First-principles data

- TiI₂* → TiI* + I* on C49 TiSi₂(021) (Si-terminated, a < c < b setting): optB88-vdW//rev-vdW-DF2 (remark: this method puts whole depositions too far uphill) reaction energy relative to isolated adsorbed species, without coadsorbate interactions -0.18 eV
- H interstitial in amorphous Ga-Zn-O (Ga:Zn = 1:1), mean value for oxygen sites that each bond to 4 zinc atoms: DFT-r2SCAN (remark: a learned potential made the glass; not checked against measurements) energy offset from the mean O site, q = +1 -0.16 eV
- the transition state of the gas-phase silylation RhH(CO)4 + Si2H6 → Rh(SiH3)(CO)4 + SiH4, singlet path: ωB97X-D3(BJ) interatomic distance R(Si-H) of the incipient bond 1.74 Å, Mayer bond order of the developing silicon–hydrogen bond 0.34
- unsupported (0001) slab of corundum-type α-Al₂O₃ (space group R3̄c) containing 12 cation layers, orientation given in the axes of a 4.8 × 4.8 × 13.0 Å cell, both faces clean: one-shot HSE06 on r2SCAN+rVV10 orbitals and geometries (remark: not checked against measurements; the k-mesh can miss a band edge) ionisation energy I (mean of top and bottom faces) 7.48 eV, EA (average of both surfaces) 1.19 eV, computed band-gap energy (counting any surface states) 6.29 eV
- B1 AgF, r²SCAN geometry: r2SCAN + spin-orbit coupling (remark: its Fermi surface is small, so slight doping could change this greatly; it has a gap, or nearly one, in some functional, so may be no metal; the lattice has imaginary phonons at 295 K in one or more functionals) ballistic conductance per unit area across the (001) plane 0.0180 ×10¹⁵ S/m², ballistic conductance per unit area across the (110) plane 0.0193 ×10¹⁵ S/m², ballistic conductance per unit area across the (111) plane 0.0194 ×10¹⁵ S/m²
- gas-phase formation of MoHBr₃ and AlH₂Br from MoBr₄ and AlH₃ via ligand exchange: transition-state theory with Eckart tunneling on PBE0-D3(BJ)//ωB97X-D3(BJ) (remark: not checked against measurements; in ωB97M-V at 300 °C it's limited by collisions, so only an upper bound; part of the path wasn't followed, so the barrier may be higher; overstated, as the saddle lies below the reactants) log10(k∞/cm³ molecule⁻¹ s⁻¹) at 100 °C -9.4, log10(k∞/cm³ molecule⁻¹ s⁻¹) at 200 °C -9.3, log10(k∞/cm³ molecule⁻¹ s⁻¹) at 300 °C -9.3, log10(k∞/cm³ molecule⁻¹ s⁻¹) at 400 °C -9.3
- gas-phase dissociative electron attachment e⁻ + Mo(MeCp)(CO)2 → Mo(MeCp)(CO)⁻ + CO: r2SCAN-D4//ωB97X-D3(BJ) (remark: not checked against measurements; a ground state's spin is unsure) 0 K thermochemical limit for the reaction 1.50 eV
- gaseous InH2(NH2)⁺, doublet, cation of: amidodihydridoindium: ωB97X-D3(BJ) charge on the In atom from Hirshfeld population analysis (HPA) 0.80 e, Hirshfeld atomic charge of each terminal H bound to the In centre -0.06 e, Hirshfeld charge on the NH2 ligand 0.32 e, Hirshfeld spin population on the In atom 0.03, Hirshfeld spin on each terminal H bound directly to the central In 0, Hirshfeld spin density on the amido ligand 0.97
- wurtzite GaN in P63mc, Li on Ga's site, net spin 3 μB at charge +1 and 2 μB at charge 0: DFT-r2SCAN (remark: the same atoms are lower as another defect; the spin is unsure; the carrier changes its orbital on the way; one charge would lose its carrier to a band; such barriers missed their lab check, and real ones can be far lower) classical hole capture barrier at charge 0 from the configuration coordinate diagram 0.12 eV
- the gas-phase dissociative ionization e⁻ + MgF → Mg + F⁺ + 2 e⁻: PBE0-D3(BJ)//ωB97X-D3(BJ) (remark: not checked against measurements) 0 K thermochemical limit for the reaction 21.85 eV
- interstitial oxygen in amorphous indium gallium zinc oxide (In:Ga:Zn = 2:1:2), site with a peroxide configuration at q = 0, one O bonded to two Zn (1.94, 1.95 Å), the other to Ga (1.90 Å) and Zn (2.10 Å), EF at the CBM, referenced to ½O₂: HISS (remark: a learned potential made the glass; not checked against measurements, and a related check on crystals missed; one site in one model) E_form, charge state 0 0.64 eV, E_form, charge state -2 -1.61 eV
- InGaZnO₄ in the amorphous phase, O atom (bonded to 2 In and 1 Ga; 3.98 Å from the defect) at an O vacancy (charge 0; the missing O was bonded to 1 In, 1 Ga and 2 Zn; nearest metals In at 1.7 Å, Ga at 1.7 Å, Zn at 2.4 Å, Zn at 2.8 Å and In at 3.6 Å): DFT-r2SCAN (remark: not checked against measurements; a learned potential made the glass; with the core hole its sign may differ) initial-state oxygen 1s core-electron binding energy minus its mean value in the film without defects -0.23 eV, initial-state chemical shift of the O 1s XPS binding energy from the same atom's defect-free value -0.23 eV
- vacuum-separated Hf₀.₅Zr₀.₅O₂ (111) slab containing 5 cation planes and constructed from the nonpolar orthorhombic structure (space group Pbcn), indexing cell: 4.9 × 5.7 × 5.2 Å, cation order: alternating Hf/Zr planes, adsorbates: none: one-shot HSE06 on r2SCAN+rVV10 orbitals and geometries (remark: not checked against measurements; it may have no barrier to the lower form; only metastable; the k-mesh can miss a band edge) EA (bulk band edge, higher-vacuum-level surface) 2.17 eV, depth of the bulk conduction band minimum below vacuum on the lower-vacuum-level side 2.01 eV
- the gas-phase silylation Al(CH3)3 + SiH2Cl2 → Al(SiHCl2)(CH3)2 + CH4: ωB97X-D3(BJ) entropy of activation at 298 K and 1 bar (singlet pathway, from separated reactants) -160.7 J/(mol K), ΔZPE‡ (singlet, relative to separated reactants) 1.8 kJ mol⁻¹
- gas-phase reaction TaMeF4 → TaF4 + Me: a collision-limit estimate on CCSD(T)//PBE0-D3(BJ) (remark: not checked against measurements) log10 of an upper bound on the high-pressure rate constant in s⁻¹ at 200 °C -13.9, log10 of an upper bound on the high-pressure rate constant in s⁻¹ at 300 °C -8.3, log10 of an upper bound on the high-pressure rate constant in s⁻¹ at 400 °C -4.4
- an O vacancy near the interface of Al2O3 on Al0.25Ga0.75N(0001), 0.8 Å into the amorphous Al2O3 from interface 1, the Ga face, (0001), of Al0.25Ga0.75N against Al2O3, total charge 0, reaction: the O vacancy + H2 → 2 H on its cations: r2SCAN+rVV10 + transition-state theory with a kT/h prefactor (remark: one path at one site in one model; an end point may not be fully relaxed; more than one step, with one saddle converged; the path dips below its end; the products have a lower arrangement; not checked against measurements) log10 of the reverse-reaction rate per second with zero-point vibrational energy correction, 125 °C 3.5, log10 of the reverse-reaction rate per second with zero-point vibrational energy correction, 400 °C 7.6